DFT results

LuTa₃O₉ in P2₁/m
functional: HSE06 with spin-orbit coupling
band gap with spin-orbit coupling in HSE06: 4.96 eV
spin splitting at the valence edge in HSE06: 0.000 meV
linear coefficient of the valence edge's spin splitting in HSE06: 0.00 eV Å
share of Rashba's pattern in the valence edge's spins in HSE06: 0.00 %
spin splitting at the conduction edge in HSE06: 0.000 meV
linear coefficient of the conduction edge's spin splitting in HSE06: 0.00 eV Å

Cs₂LiSbCl₆ in Fm3̄m
functional: HSE06 with spin-orbit coupling
band gap with spin-orbit coupling in HSE06: 3.53 eV
spin splitting at the valence edge in HSE06: 0.000 meV
linear coefficient of the valence edge's spin splitting in HSE06: 0.00 eV Å
share of Rashba's pattern in the valence edge's spins in HSE06: 0.00 %
spin splitting at the conduction edge in HSE06: 0.000 meV
linear coefficient of the conduction edge's spin splitting in HSE06: 0.00 eV Å